Calculated properties

LAK on r2SCAN geometries predicts that the nearest metal to an H on metal at an O vacancy holding one H (charge -1; with two electrons trapped on metals) in low-density amorphous structure of InGaZnO4 at 4.75 grams per cubic centimetre (remark: such values missed their lab check, which had only other elements; a learned potential made the glass; some sites may ionize in a larger cell; some sites aren't minima in HSE06; most sites are probably less stable than at charge +1) has an unsigned ¹¹⁵In QCC (C_Q), avg. of 4 In sites of 237 MHz, a minimum magnitude of the ¹¹⁵In quadrupolar coupling constant C_Q over 4 In sites of 86 MHz, a ¹¹⁵In nuclear quadrupole coupling constant C_Q (absolute value, maximum over 4 indium sites) of 412 MHz and a standard deviation (1σ) of the magnitude of the ¹¹⁵In quadrupolar coupling constant C_Q over 4 In sites of 153 MHz.
LAK on r2SCAN geometries gives the metal atom (of those within 4 Å) whose 1s level changes most at an O vacancy (charge +2) in amorphous In-Ga-Zn oxide (In:Ga:Zn = 1:1:2) (remark: such values missed their lab check, which had only other elements; a learned potential made the glass; most sites include a lasting rearrangement of the glass) an unsigned ¹¹⁵In QCC (C_Q), avg. of 6 In sites of 285 MHz, a minimum magnitude of the ¹¹⁵In quadrupolar coupling constant C_Q over 6 In sites of 174 MHz, a ¹¹⁵In nuclear quadrupole coupling constant C_Q (absolute value, maximum over 6 indium sites) of 377 MHz and a standard deviation (1σ) of the magnitude of the ¹¹⁵In quadrupolar coupling constant C_Q over 6 In sites of 76 MHz.
HSE06 on r2SCAN geometries predicts that the metal atom (of those within 4 Å) whose 1s level changes most at an O vacancy (charge +2) in In-Ga-Zn oxide (amorphous, 3:1:1 metal atomic ratio) (remark: such values missed their lab check, which had only other elements; a learned potential made the glass; some sites aren't minima in HSE06; some sites include a lasting rearrangement of the glass) has an unsigned ¹¹⁵In QCC (C_Q), avg. of 10 In sites of 318 MHz, a minimum magnitude of the ¹¹⁵In quadrupolar coupling constant C_Q over 10 In sites of 124 MHz, a ¹¹⁵In nuclear quadrupole coupling constant C_Q (absolute value, maximum over 10 indium sites) of 677 MHz, a standard deviation (1σ) of the magnitude of the ¹¹⁵In quadrupolar coupling constant C_Q over 10 In sites of 153 MHz, an unsigned ¹¹⁵In QCC (C_Q), avg. of the 3 sites with In–O CN of 4 of 433 MHz and an unsigned ¹¹⁵In QCC (C_Q), avg. of the 7 sites with In–O CN of 5 of 269 MHz.
HSE06 on r2SCAN geometries gives a metal with a share of the trapped electrons at an O vacancy (charge 0) in In-Ga-Zn oxide (amorphous, 10:1:1 metal atomic ratio) (remark: such values missed their lab check, which had only other elements; a learned potential made the glass; most sites may ionize in a larger cell; some sites include a lasting rearrangement of the glass) an unsigned ¹¹⁵In QCC (C_Q), avg. of 27 In sites of 192 MHz, a minimum magnitude of the ¹¹⁵In quadrupolar coupling constant C_Q over 27 In sites of 71 MHz, a ¹¹⁵In nuclear quadrupole coupling constant C_Q (absolute value, maximum over 27 indium sites) of 371 MHz, a standard deviation (1σ) of the magnitude of the ¹¹⁵In quadrupolar coupling constant C_Q over 27 In sites of 70 MHz, an unsigned ¹¹⁵In QCC (C_Q), avg. of the 3 sites with In–O CN of 3 of 261 MHz and an unsigned ¹¹⁵In QCC (C_Q), avg. of the 15 sites with In–O CN of 4 of 191 MHz.
HSE06 on r2SCAN geometries gives a metal with a share of the trapped electrons at interstitial H (charge -1; with two electrons trapped on metals) in In-Ga-Zn oxide (amorphous, 2:2:1 metal atomic ratio) (remark: such values missed their lab check, which had only other elements; a learned potential made the glass; some sites may ionize in a larger cell; some sites aren't minima in HSE06; some sites include a lasting rearrangement of the glass; most sites are probably less stable than at charge +1) an unsigned ¹¹⁵In QCC (C_Q), avg. of the 11 sites with In–O CN of 5 of 235 MHz.
HSE06 on r2SCAN geometries gives the metal atom (of those within 4 Å) whose 1s level changes most at interstitial H (charge +1) in amorphous In-Ga-Zn oxide (In:Ga:Zn = 5:1:3) (remark: such values missed their lab check, which had only other elements; a learned potential made the glass; some sites include a lasting rearrangement of the glass) an unsigned ¹¹⁵In QCC (C_Q), avg. of 8 In sites of 229 MHz, a minimum magnitude of the ¹¹⁵In quadrupolar coupling constant C_Q over 8 In sites of 81 MHz, a ¹¹⁵In nuclear quadrupole coupling constant C_Q (absolute value, maximum over 8 indium sites) of 379 MHz, a standard deviation (1σ) of the magnitude of the ¹¹⁵In quadrupolar coupling constant C_Q over 8 In sites of 107 MHz, an unsigned ¹¹⁵In QCC (C_Q), avg. of the 5 sites with In–O CN of 5 of 295 MHz and an unsigned ¹¹⁵In QCC (C_Q), avg. of the 3 sites with In–O CN of 6 of 119 MHz.
DFT-r2SCAN gives a metal with a share of the trapped electrons at an O vacancy holding one H (charge -1; with two electrons trapped on metals) in In-Ga-Zn oxide (amorphous, 2:1:1 metal atomic ratio) (remark: such values missed their lab check, which had only other elements; a learned potential made the glass; most sites may ionize in a larger cell; some sites aren't minima in HSE06; some sites include a lasting rearrangement of the glass; most sites are probably less stable than at charge +1) an unsigned ¹¹⁵In QCC (C_Q), avg. of 17 In sites of 293 MHz, a minimum magnitude of the ¹¹⁵In quadrupolar coupling constant C_Q over 17 In sites of 201 MHz, a ¹¹⁵In nuclear quadrupole coupling constant C_Q (absolute value, maximum over 17 indium sites) of 376 MHz, a standard deviation (1σ) of the magnitude of the ¹¹⁵In quadrupolar coupling constant C_Q over 17 In sites of 61 MHz, an unsigned ¹¹⁵In QCC (C_Q), avg. of the 4 sites with In–O CN of 3 of 278 MHz and an unsigned ¹¹⁵In QCC (C_Q), avg. of the 10 sites with In–O CN of 4 of 294 MHz.
DFT-r2SCAN predicts that the metal atom (of those within 4 Å) whose 1s level changes most at interstitial H (charge +1) in amorphous In-Ga-Zn oxide (In:Ga:Zn = 3:2:1) (remark: such values missed their lab check, which had only other elements; a learned potential made the glass; some sites include a lasting rearrangement of the glass) has an unsigned ¹¹⁵In QCC (C_Q), avg. of 4 In sites of 279 MHz, a minimum magnitude of the ¹¹⁵In quadrupolar coupling constant C_Q over 4 In sites of 108 MHz, a ¹¹⁵In nuclear quadrupole coupling constant C_Q (absolute value, maximum over 4 indium sites) of 366 MHz and a standard deviation (1σ) of the magnitude of the ¹¹⁵In quadrupolar coupling constant C_Q over 4 In sites of 118 MHz.
LAK on r2SCAN geometries gives the metal atom (of those within 4 Å) whose 1s level changes most at interstitial H (charge +1) in a-In-Zn-O (cation ratio In:Zn = 2:1) (remark: such values missed their lab check, which had only other elements; a learned potential made the glass; some sites include a lasting rearrangement of the glass) an unsigned ¹¹⁵In QCC (C_Q), avg. of 4 In sites of 286 MHz, a minimum magnitude of the ¹¹⁵In quadrupolar coupling constant C_Q over 4 In sites of 211 MHz, a ¹¹⁵In nuclear quadrupole coupling constant C_Q (absolute value, maximum over 4 indium sites) of 333 MHz and a standard deviation (1σ) of the magnitude of the ¹¹⁵In quadrupolar coupling constant C_Q over 4 In sites of 54 MHz.
HSE06 on r2SCAN geometries predicts that the nearest metal to an H on metal at an O vacancy holding two H (charge 0) in a-In-Zn-O (cation ratio In:Zn = 1:1) (remark: such values missed their lab check, which had only other elements; a learned potential made the glass; most sites include a lasting rearrangement of the glass) has an unsigned ¹¹⁵In QCC (C_Q), avg. of 5 In sites of 276 MHz, a minimum magnitude of the ¹¹⁵In quadrupolar coupling constant C_Q over 5 In sites of 108 MHz, a ¹¹⁵In nuclear quadrupole coupling constant C_Q (absolute value, maximum over 5 indium sites) of 413 MHz and a standard deviation (1σ) of the magnitude of the ¹¹⁵In quadrupolar coupling constant C_Q over 5 In sites of 114 MHz.
HSE06 on r2SCAN geometries predicts that a metal with a share of the trapped electrons at an O vacancy holding one H (charge -1; with two electrons trapped on metals) in glassy In2O3 (remark: such values missed their lab check, which had only other elements; a learned potential made the glass; most sites may ionize in a larger cell; some sites include a lasting rearrangement of the glass; most sites are probably less stable than at charge +1) has an unsigned ¹¹⁵In QCC (C_Q), avg. of 5 In sites of 256 MHz, a minimum magnitude of the ¹¹⁵In quadrupolar coupling constant C_Q over 5 In sites of 168 MHz, a ¹¹⁵In nuclear quadrupole coupling constant C_Q (absolute value, maximum over 5 indium sites) of 405 MHz and a standard deviation (1σ) of the magnitude of the ¹¹⁵In quadrupolar coupling constant C_Q over 5 In sites of 90 MHz.
LAK on r2SCAN geometries predicts that a metal with a share of the trapped electrons at an O vacancy holding one H (charge -1; with two electrons trapped on metals) in In-Ga-Zn oxide (amorphous, 5:1:6 metal atomic ratio) (remark: such values missed their lab check, which had only other elements; a learned potential made the glass; most sites may ionize in a larger cell; some sites aren't minima in HSE06; some sites include a lasting rearrangement of the glass; most sites are probably less stable than at charge +1) has an unsigned ¹¹⁵In QCC (C_Q), avg. of 14 In sites of 256 MHz, a minimum magnitude of the ¹¹⁵In quadrupolar coupling constant C_Q over 14 In sites of 96 MHz, a ¹¹⁵In nuclear quadrupole coupling constant C_Q (absolute value, maximum over 14 indium sites) of 382 MHz, a standard deviation (1σ) of the magnitude of the ¹¹⁵In quadrupolar coupling constant C_Q over 14 In sites of 85 MHz, an unsigned ¹¹⁵In QCC (C_Q), avg. of the 4 sites with In–O CN of 3 of 311 MHz and a size of the quadrupole coupling C_Q of ¹¹⁵In (mean over the 4 sites where it's bonded to 3 O and 1 H) of 305 MHz.
LAK on r2SCAN geometries gives the metal atom (of those within 4 Å) whose 1s level changes most at interstitial H (charge +1) in amorphous In-Ga-Zn oxide (In:Ga:Zn = 3:1:2) (remark: such values missed their lab check, which had only other elements; a learned potential made the glass; some sites aren't minima in HSE06; some sites include a lasting rearrangement of the glass) an unsigned ¹¹⁵In QCC (C_Q), avg. of 10 In sites of 224 MHz, a minimum magnitude of the ¹¹⁵In quadrupolar coupling constant C_Q over 10 In sites of 118 MHz, a ¹¹⁵In nuclear quadrupole coupling constant C_Q (absolute value, maximum over 10 indium sites) of 325 MHz, a standard deviation (1σ) of the magnitude of the ¹¹⁵In quadrupolar coupling constant C_Q over 10 In sites of 70 MHz, an unsigned ¹¹⁵In QCC (C_Q), avg. of the 4 sites with In–O CN of 5 of 232 MHz and an unsigned ¹¹⁵In QCC (C_Q), avg. of the 6 sites with In–O CN of 6 of 218 MHz.
DFT-r2SCAN gives a metal with a share of the trapped electrons at an O vacancy (charge 0) in a-In-Ga-O (cation ratio In:Ga = 1:1) (remark: such values missed their lab check, which had only other elements; a learned potential made the glass; some sites may ionize in a larger cell; some sites aren't minima in HSE06; some sites include a lasting rearrangement of the glass) an unsigned ¹¹⁵In QCC (C_Q), avg. of 17 In sites of 290 MHz, a minimum magnitude of the ¹¹⁵In quadrupolar coupling constant C_Q over 17 In sites of 164 MHz, a ¹¹⁵In nuclear quadrupole coupling constant C_Q (absolute value, maximum over 17 indium sites) of 406 MHz, a standard deviation (1σ) of the magnitude of the ¹¹⁵In quadrupolar coupling constant C_Q over 17 In sites of 64 MHz, an unsigned ¹¹⁵In QCC (C_Q), avg. of the 12 sites with In–O CN of 4 of 289 MHz and an unsigned ¹¹⁵In QCC (C_Q), avg. of the 3 sites with In–O CN of 5 of 274 MHz.